| Formula | Case | Method | Remark | Energy relative to AbC AccA stacking [meV per unit cell] | Interlayer spacing d (between the facing atomic planes) [angstrom] | Electrostatic potential offset between vacuum plateaus (top minus bottom) [mV] |
|---|---|---|---|---|---|---|
| an antiparallel bilayer of GaSe-type AlS on HfS2 with its upper layer shifted 1/6 of the cell's long diagonal from AbC CbbC stacking | sites lettered from the bottom, anions in capitals, strained to a common lattice, AbC AccA is at 1/3 | r²SCAN+rVV10 | not checked against measurements | 39.66 | 3.467 | 98.2 |
| a bilayer of GaSe-type Ga2SeTe (Te-Ga-Ga-Se from the bottom) on ZrSe2 with its upper layer shifted 5/6 of the cell's long diagonal from AbC CbbC stacking | sites lettered from the bottom, anions in capitals, strained to a common lattice, AbC AccA is at 1/3 | r²SCAN+rVV10 | not checked against measurements; rough, as the gap is nearly or fully closed | 54.08 | 3.697 | -193.5 |